Calculated properties

## amorphous oxide with a metal composition of In:Ga:Zn = 2:1:1, Ga atom (bonded to 4 O at 1.81 to 1.87 Å), defect-free, quenched sample 3
r2SCAN results
remark: such values missed their lab check; a learned potential made the glass
quadrupole coupling C_Q of ⁷¹Ga: 12.3 MHz
field-gradient asymmetry η: 0.77

## InGaZnO4 (amorphous, low density, 5.53 g/cm³), Ga atom (bonded to 4 O; 3.32 Å from the defect) at an O vacancy (charge 0; the missing O was bonded to 2 In and 1 Ga; nearest metals Ga at 1.2 Å, In at 1.8 Å, In at 2.6 Å, Ga at 3.3 Å and Zn at 3.6 Å)
HSE06 on r2SCAN geometries results
remark: such values missed their lab check; a learned potential made the glass
quadrupole coupling C_Q of ⁷¹Ga: 12.5 MHz